Ag1 Ge2 La1 Pd1 in I4̄m2
functional: DFT (r2SCAN)
interband part of Im ε(ω) at a photon energy of 0.5 eV: 18
interband part of Im ε(ω) at a photon energy of 0.75 eV: 23
interband part of Im ε(ω) at a photon energy of 1 eV: 20
interband part of Im ε(ω) at a photon energy of 1.25 eV: 13
interband part of Im ε(ω) at a photon energy of 1.5 eV: 12
interband part of Im ε(ω) at a photon energy of 2 eV: 13

Cu6 Pd1 Zn2 in C2/m
functional: DFT (r2SCAN)
electric field gradient (EFG) V_zz at palladium nuclei: -2.75 ×10²¹ V/m²
Pd-site field-gradient asymmetry parameter: 0.43
size of the Pd NMR quadrupolar coupling C_Q: 43.9 MHz
frequency of the uppermost Pd NQR line: 12.7 MHz
electric field gradient (EFG) V_zz at zinc nuclei: 1.34 ×10²¹ V/m²
Zn-site field-gradient asymmetry parameter: 0.17